DFT results

Within the Boltzmann equation for a metal (on r2SCAN's electron-phonon coupling, with PBEsol's spin-orbit correction), Sc4SbTe4 in C2/m is found to have a r2SCAN electron mean free path at room temperature, including any spin-orbit correction of 9.7 nm, an intrinsic (phonon-limited) resistivity ρ at room temperature of 35.55 μΩ-cm, a r2SCAN resistivity of a square wire of width 8 nm at room temperature, including any spin-orbit correction of 62.8 μΩ-cm, a Drude relaxation time at room temperature (r2SCAN, with any spin-orbit correction) of 19.2 fs, a ratio of worst-direction to best-direction resistivity in r2SCAN, after any SOC correction of 1.56 and an electrical resistivity due to phonon scattering at room temperature in the direction of highest conductivity (r²SCAN plus any spin-orbit coupling correction) of 30.27 μΩ-cm.

Within the Bethe-Salpeter equation for an X-ray absorption spectrum (on r2SCAN's bands), cubic Al6Ca4O12S in No. 217 is found to have a BSE-calculated cross-section σ at the first peak of the oxygen K-edge NEXAFS spectrum of 1.77 Mb.

LiMg2GaSe4 in Pmn21 (temperature: 900, bands: hse06, carriers: holes, doping: 19) was studied in AMSET without the carriers' screening of phonons (r2SCAN's bands fitted to HSE06's, with spin-orbit coupling), where its AMSET thermopower at 900 K for 10¹⁹ cm⁻³ hole doping equals 493 μV K⁻¹, its maximum p-type power factor at 900 K from AMSET equals 3.6 μW/(cm K²), its maximum p-type power factor along the best axis at 900 K from AMSET equals 4.6 μW/(cm K²), its ratio of the maximum p-type power factor along the best axis to the worst-axis power factor at the same carrier concentration (AMSET, 900 K) equals 1.7 and its figure of merit zT at 900 K and optimal hole doping, using an assumed value of κl equals 0.29.

Within r²SCAN, B11 AgTi is found to have an electrical resistivity due to phonon scattering at room temperature in the direction of highest conductivity (r²SCAN plus any spin-orbit coupling correction) of 8.90 μΩ-cm.

orthorhombic CdDyCsTe3 in No. 63 was studied in r2SCAN+rVV10 with the gap of HSE06, with independent particles, where its imaginary part of the film's refractive index at 193 nm equals 2.07 and its n_film(193 nm) equals 1.86.

dolomite-type MgSnB2O6 was studied in HSE06, where its theoretical bandgap energy equals 5.90 eV.

hexagonal Sn3BaO4 in No. 190 was studied in HSE06, where its theoretical bandgap energy equals 2.52 eV.

tetragonal AlCu2BSe4 in No. 82 (gap: own, wavelength: 589, thickness: 500) was studied in r2SCAN with independent particles and r2SCANh's gap, at 589 nm, where its real part of the refractive index at 589 nm (provided the direct gap exceeds the photon energy) equals 2.88 and its double refraction at 589 nm (if that is longer than the direct-gap wavelength) equals 0.008.

Within r²SCAN, D022 Ga3Hf is found to have a ρ_calc of 9.60 g/cm3, a formation energy ΔEcp relative to the most competing phases of -36 meV/atom, a cohesive energy of 4.15 eV/atom and a N(EF) of 0.24 per eV per atom.

TmGaO3 in P63cm was studied in HSE06, where its cell volume per atom equals 11.8 Å³/atom.

Within r²SCAN, a (110)-oriented surface of orthorhombic GaLiGeO4 in No. 74 is found to have an E_vac − E_VBM of 6.61 eV.

Within HSE06+D3, rhombohedral Ga4CdSb4S in No. 160 is found to have a theoretical bandgap energy of 0.87 eV.